Computed values

crystal  symmetry  system  functional  result
CO2  R-3m  0.5 GPa  r²SCAN+D3(BJ)  median of the optical transition energies 10.03 eV
MoO3-II  -  -  r2SCAN  median of the optical transition energies 5.870 eV
CaZrPb2O6  F-43m  -  r2SCAN  median of the optical transition energies 6.604 eV
MgB2GeO6  R-3  -  PBEsol  median of the optical transition energies 11.37 eV
Hf4ZrTiN4O6  Cm  6 GPa  r2SCAN  median of the optical transition energies 7.361 eV
Pb2H3Br  P-3m1  -  r2SCAN  median of the optical transition energies 4.265 eV
Cd2La3YO8  Amm2  -  PBEsol  median of the optical transition energies 6.979 eV
Cs2RbSbF6  Fm-3m  -  PBEsol  median of the optical transition energies 10.78 eV
MoS2  P-6m2  -  HLE16  median of the optical transition energies 3.662 eV
NiN4H6O4  C2/m  6 GPa  GAM  median of the optical transition energies 4.893 eV
SnNb2O6  C2/c  -  r2SCAN  median of the optical transition energies 5.856 eV
B3 MgTe  -  -3% uniaxial deformation along [111]  r2SCAN  median of the optical transition energies 5.556 eV; strain energy 4.661 meV/atom; uniaxial tensile stress (negative in compression) -1.453 GPa